Computed values

Ag$_2$CuAl$_2$ in R3m
functional: WC
electronic DOS in a window of about ±0.2 eV centered on the Fermi energy: 0.235 states/eV per atom

Zr2Sn3S3Se7 in Cm, sheet, 1 layer
functional: LDA
electronic DOS in a window of about ±0.2 eV centered on the Fermi energy: 0.165 states/eV per atom

CrNi4 in I4/m, (110) surface, 3.9 Å film
functional: optB88-vdW
electronic DOS in a window of about ±0.2 eV centered on the Fermi energy: 1.848 states/eV per atom

LaPdCuSn$_2$ in P4/nmm, (100) facet, 6.7 Å thick layer
functional: HSE06
electronic DOS in a window of about ±0.2 eV centered on the Fermi energy: 0.596 states/eV per atom

CaCuZnAl in R3m, (11$\bar{2}$0) facet, 8.5 Å thick layer
functional: r2SCAN
electronic DOS in a window of about ±0.2 eV centered on the Fermi energy: 0.457 states/eV per atom

SrRhZn in Pnma, (110) facet, 7.7 Å thick layer
functional: r2SCAN
electronic DOS in a window of about ±0.2 eV centered on the Fermi energy: 0.489 states/eV per atom

RhPtCu$_4$ in P4/mmm, (101) facet, 10.5 Å thick layer
functional: r2SCAN
electronic DOS in a window of about ±0.2 eV centered on the Fermi energy: 0.725 states/eV per atom

ScNbGe in P4/nmm, (001) surface, 14.8 Å film
functional: AM05
electronic DOS in a window of about ±0.2 eV centered on the Fermi energy: 0.877 states/eV per atom

CaAu$_2$Si$_2$ in I4/mmm, (100) facet, 12.9 Å thick layer
functional: r2SCAN
electronic DOS in a window of about ±0.2 eV centered on the Fermi energy: 0.370 states/eV per atom

YNi4GaAl2 in R-3m, (10-10) surface, 3.5 Å film
functional: PBEsol
electronic DOS in a window of about ±0.2 eV centered on the Fermi energy: 0.719 states/eV per atom

Y$_3$CuZn$_2$ in P4/mmm, (101) facet, 6.6 Å thick layer
functional: r2SCAN
electronic DOS in a window of about ±0.2 eV centered on the Fermi energy: 1.023 states/eV per atom

Ba$_3$Pd$_7$In$_2$ in C2/m, (100) facet, 4.7 Å thick layer
functional: r2SCAN
electronic DOS in a window of about ±0.2 eV centered on the Fermi energy: 0.440 states/eV per atom